DFT results

| Crystal | Space group | Functional | min. optical phonon freq. at Γ (imag. as negative) [cm^-1] |
|---|---|---|---|
| NbPtSi | No. 129 | hybrid DFT (HSE06) | 38.47 |